Calculated properties

r2SCAN+D3(BJ)-ATM predicts that In₇P₂As₅ (space group R3m, #160) has a formation energy of -0.4 eV per atom.